Simulation summary

| Compound | Symmetry | Functional | Remark | Result | experiment |
|---|---|---|---|---|---|
| cubic CdSe(110) on a BaHfN2(001) substrate | - | r2SCAN+rVV10 | - | work per unit area to separate the interface into two free surfaces 0.741 J/m²; minimum interfacial distance 2.16 angstrom; interface dipole barrier 2.52 eV | - |
| YPd3(100) on a cubic TaN(100) substrate, lattice match 2 | - | r2SCAN+rVV10 | - | work per unit area to separate the interface into two free surfaces 2.79 J/m²; minimum interfacial distance 2.42 angstrom; work function difference (YPd3 minus TaN) 1.79 eV | - |
| ε-GaSe(0001)/NaScO2(10-14) interface, lattice match 2 | - | r2SCAN+rVV10 with HSE06 band edges | - | valence band offset E_v(GaSe) − E_v(NaScO2) 0.783 eV; conduction band offset E_c(GaSe) − E_c(NaScO2) -3.22 eV | - |
| PtIn2(111) on a Pt(110) substrate | - | r2SCAN+rVV10 | - | work per unit area to separate the interface into two free surfaces 3.47 J/m²; minimum interfacial distance 2.60 angstrom; work function difference (PtIn2 minus Pt) -1.16 eV | - |
| R-3m AgScO2(11-20) on P42/mnm TiO2(100), fit 3 | - | r2SCAN+rVV10 with HSE06 band edges | - | valence band offset E_v(AgScO2) − E_v(TiO2) 1.25 eV; conduction band offset E_c(AgScO2) − E_c(TiO2) 1.40 eV | - |
| Pt3W gate electrode on a-SiO2 | - | r²SCAN | a learned potential made the glass | effective workfunction Φ_eff 4.85 eV; vacuum work function of the electrode cleaved from the insulator 5.06 eV; unrelaxed W_sep 0.515 J/m² | - |
| CuTe(001) contact on GaP(100), lattice match 3 | - | r2SCAN+rVV10 with HSE06 band edges | this method failed a lab check: a barrier's change between two metals on one substrate | Schottky barrier height for electrons 2.02 eV; Schottky barrier height for holes 0.195 eV | - |
| Al5C3N(0001)/WSe2(0001) interface, lattice match 2 | - | r2SCAN+rVV10 with HSE06 band edges | - | valence band offset E_v(Al5C3N) − E_v(WSe2) 0.294 eV; conduction band offset E_c(Al5C3N) − E_c(WSe2) 1.18 eV | - |
| Li2AcPd3 | P6/mmm | r²SCAN | - | calculated E_gap 0.00 eV | - |
| SrMoO4(001)/Zn(0001) interface | - | r2SCAN+rVV10 with HSE06 band edges | - | Schottky barrier height for electrons 0.910 eV | - |
| Pm-3m HoHg(100) on P21/m V2O5(001) | - | r2SCAN+rVV10 with HSE06 band edges | this method failed a lab check: a barrier's change between two metals on one substrate; 4f levels left out | Schottky barrier height for electrons 0.210 eV; Schottky barrier height for holes 2.62 eV | - |
| Ni5Ge3(100) on a CsBr(110) substrate | - | r2SCAN+rVV10 | - | minimum interfacial distance 2.43 angstrom; interface dipole barrier 1.80 eV | - |
| I4/mmm Ba2HfS4(001) on Fm-3m BaTe(100) | - | r2SCAN+rVV10 | - | work per unit area to separate the interface into two free surfaces 0.880 J/m²; minimum interfacial distance 3.09 angstrom; interface dipole barrier -0.643 eV | - |
| Pbcn MgNb2O6(100) on I41/amd TiO2(101) | - | r2SCAN+rVV10 | - | work per unit area to separate the interface into two free surfaces 1.02 J/m²; minimum interfacial distance 1.85 angstrom; interface dipole barrier -1.42 eV | - |
| Pm-3m YMg(100) on Fm-3m SrO(100), fit 2 | - | r2SCAN+rVV10 | this method failed a lab check: work of separation | work per unit area to separate the interface into two free surfaces 1.58 J/m² | - |
| F-43m ScNiSb(110) on F-43m GaSb(110) | - | r2SCAN+rVV10 | - | work per unit area to separate the interface into two free surfaces 2.05 J/m²; minimum interfacial distance 2.56 angstrom; interface dipole barrier -0.169 eV | - |
| Cs2PbCl6(100) on a GdNbO4(010) substrate | - | r2SCAN+rVV10 | - | work per unit area to separate the interface into two free surfaces 0.253 J/m²; minimum interfacial distance 3.02 angstrom; interface dipole barrier -1.17 eV | - |
| I4/mmm WSi2(110) on Fm-3m Cu(111), fit 2 | - | r2SCAN+rVV10 | - | work per unit area to separate the interface into two free surfaces 3.52 J/m²; minimum interfacial distance 2.53 angstrom; work function difference (WSi2 minus Cu) -0.623 eV | - |
| AlAs(110)/GaAs(110) interface | - | r2SCAN+rVV10 with HSE06 band edges | - | valence band offset E_v(AlAs) − E_v(GaAs) -0.644 eV; conduction band offset E_c(AlAs) − E_c(GaAs) 0.0298 eV | the interface of AlAs with GaAs: valence band offset = 0.4 eV (in size, (110) face, GaAs grown on AlAs, approximate, XPS); the interface of GaAs with AlAs: conduction band offset = 0.29 eV (AlAs's edge is the higher, 300 K) |
| P63/mmc V2AlC(0001) on Fm-3m ZrO2(111), fit 2 | - | r2SCAN+rVV10 | - | minimum interfacial distance 1.98 angstrom; interface dipole barrier 1.35 eV | - |
| CuZrGeAs | No. 129 | r²SCAN | - | net magnetization 0.00 μ_B/atom | - |
| hexagonal MoS2(0001) on a B(10-11) substrate | - | r2SCAN+rVV10 | - | minimum interfacial distance 1.93 angstrom; interface dipole barrier 0.0898 eV | - |
| TiSi2(001) (Fddd) on a BaGeO3(001) substrate, lattice match 2 | - | r2SCAN+rVV10 | - | minimum interfacial distance 1.87 angstrom; interface dipole barrier 2.42 eV | - |
| Au(111) on a Ba3As2O8(0001) substrate | - | r2SCAN+rVV10 | this method failed a lab check: work of separation | work per unit area to separate the interface into two free surfaces 0.485 J/m² | - |
| 1L-CdBr2/1L-BiTeBr | - | HSE06 with r2SCAN's spin-orbit shift | - | calculated band gap E_g of BiTeBr 1.41 eV; calculated band gap E_g of CdBr2 4.38 eV | - |
| Fm-3m Pt(111) on R-3c Ba3W2O9(01-12) | - | r2SCAN+rVV10 | - | minimum interfacial distance 2.08 angstrom; interface dipole barrier 1.41 eV | - |
| Zr5Ge3(10-10) contact on ScPtSb(110) | - | r2SCAN+rVV10 with HSE06 band edges | this method failed a lab check: a barrier's change between two metals on one substrate | Schottky barrier height for electrons 0.911 eV; Schottky barrier height for holes -0.134 eV | - |
| NdMg2(110) on a Mo(110) substrate | - | r2SCAN+rVV10 | - | work per unit area to separate the interface into two free surfaces 2.91 J/m²; minimum interfacial distance 2.71 angstrom; work function difference (NdMg2 minus Mo) -1.51 eV | - |
| GdTaO4(001) on a CaTiO3(010) substrate | - | r2SCAN+rVV10 | - | work per unit area to separate the interface into two free surfaces 2.04 J/m²; minimum interfacial distance 2.09 angstrom; interface dipole barrier 3.18 eV | - |
| PaAs(100) on a RbPrSe2(10-14) substrate | - | r2SCAN+rVV10 | - | minimum interfacial distance 3.07 angstrom; interface dipole barrier 0.489 eV | - |
| CaSe(100) on a CuCrO2(1-102) substrate | - | r2SCAN+rVV10 | - | work per unit area to separate the interface into two free surfaces 0.637 J/m²; minimum interfacial distance 2.60 angstrom; interface dipole barrier -0.439 eV | - |
| SnSe2(0001)/MgTe2(110) interface | - | r2SCAN+rVV10 with HSE06 band edges | - | valence band offset E_v(SnSe2) − E_v(MgTe2) -0.579 eV; conduction band offset E_c(SnSe2) − E_c(MgTe2) -1.05 eV | - |